## Al3 Ni2 [P-3m1], substitutional Mn impurity at the Al site, energetically preferred site among the inequivalent ones
optB86b-vdW on r2SCAN geometries results
remark: not checked against measurements
heat of solution of manganese (references: bulk Mn and bulk Al): 1.51 eV

## an extra Y atom in amorphous Ta40W35Si25, relaxed from the largest voids, mean over sites
RPBE on r2SCAN geometries results
remark: not checked against measurements; a learned potential made the glass
incorporation energy with respect to bulk Y: 2.19 eV

## Al1 N1 Ti2 [P6_3/mmc], substitutional Ga impurity at the Al site
optB86b-vdW on r2SCAN geometries results
remark: not checked against measurements
heat of solution of gallium (references: bulk Ga and bulk Al): -0.13 eV

## C1 Ti1 [Fm-3m], Cr interstitial defect
r2SCAN results
remark: not checked against measurements
heat of solution of Cr from bulk chromium: 6.71 eV

## Al3 Sc1 [Pm-3m], substitutional K impurity at the Al site, element-rich limits at μ_i = μ_i(pure element) or where a vacancy formation energy reaches zero, other compounds neglected
optB86b-vdW on r2SCAN geometries results
remark: not checked against measurements
defect formation energy of dissolved K, Al-rich chemical potentials, bulk K reference: 3.93 eV
defect formation energy of dissolved K, Sc-rich chemical potentials, bulk K reference: 3.29 eV

## N1 Nb2 [P-31m], O interstitial defect, O incorporated from H2O with loss of H2, at its preferred site coordinated to 6 Nb and 2 N
RPBE on rescaled r2SCAN geometries results
remark: not checked against measurements
solution energy without ZPE correction: 0.50 eV
E_sol incl. r2SCAN ZPE: 0.29 eV

## an extra Al atom in amorphous W36Si14N50, relaxed from the largest voids, mean over sites
RPBE on r2SCAN geometries results
remark: not checked against measurements; a learned potential made the glass; the glass settled further at some sites; an estimate, as the glass settled further at some sites
incorporation energy with respect to bulk Al: -0.58 eV

## Si2 Zr1 [Cmcm], substitutional Fe impurity at the Zr site
PBEsol on r2SCAN geometries results
remark: not checked against measurements; may not be converged with the cell's size
heat of solution of iron (references: bulk Fe and bulk Zr): 3.29 eV

## HfB2 [P6/mmm], H trapped at a vacancy of Hf, H next to 1 B, including the vacancy's formation, H taken from H2 gas, removed Hf referred to the pure element
RPBE on rescaled r2SCAN geometries results
remark: not checked against measurements
solution energy without ZPE correction: 4.94 eV
E_sol incl. r2SCAN ZPE: 5.04 eV

## N3 Ta4 [I4/mmm], Sb interstitial defect, defect rock salt, vacancies ordered
r2SCAN results
remark: not checked against measurements; the ideal crystal is unstable in this method
heat of solution of Sb from bulk antimony: 8.16 eV

## C1 W1 [P-6m2], substitutional Re impurity at the W site, element-rich limits at μ_i = μ_i(pure element) or where a vacancy formation energy reaches zero, other compounds neglected
PBEsol on r2SCAN geometries results
remark: not checked against measurements
defect formation energy of dissolved Re, W-rich chemical potentials, bulk Re reference: 0.14 eV
defect formation energy of dissolved Re, C-rich chemical potentials, bulk Re reference: -0.36 eV

## single Ag atom inserted into an amorphous SiCN:H network with 21 at.% H, charge state +1, E_F at midgap, averaged over the lowest-energy site of each cell
DD-PBE0 on r2SCAN geometries results
remark: not checked against measurements; the glass is a bond-switching model; the guest binds to a flaw of the glass in some cells; the glass settled further in some cells
solution energy relative to an isolated Ag atom: -0.95 eV